Compound & Symmetry & Case & Theory & Remark & Result \\
\hline
SrZnOTe & Cmc2$_{1}$ & - & PBEsol & - & lowest optical phonon at the zone centre (negative if imaginary) 32.83 cm⁻¹ \\
Rb$_{2}$VCl$_{3}$F & Immm & - & r2SCAN+D3(BJ)-ATM & not the ground state & volume 24.8 Å³/atom \\
Ti$_{2}$Co$_{2}$Cu$_{2}$GaAl & P$\bar{4}$m2 & - & PET-OMat-S (machine-learned potential) & - & volume 13.0 Å³/atom \\
SrSn2Se3 & P-3m1 & Cl substituting for Se (next to 6 Sn), 1 in 12 & HSE06 & doubtful: it includes the strain energy of another functional's geometry & substitution energy 0.52 eV \\
ilmenite-type zinc tin trioxide(0001) & - & film 9.4 angstroms in thickness & PBEsol & - & ionization potential 6.95 eV \\
Hf$_{3}$TiS$_{2}$Se$_{6}$ & C2/m & sheet, 1-layer & LDA & - & ionization potential 5.67 eV \\
potassium sodium manganese chloride (K$_{2}$NaMnCl$_{6}$) & I4/m & neutral native Cl interstitial, 30-atom supercell, elemental reference states & r2SCAN+rVV10 & doubtful: it includes the strain energy of another functional's geometry & formation energy 1.10 eV \\
Mg2AgGaS4 & I-42m & (100) surface, 14.2 Å film & HSE06 & - & calculated smallest direct gap 2.624 eV \\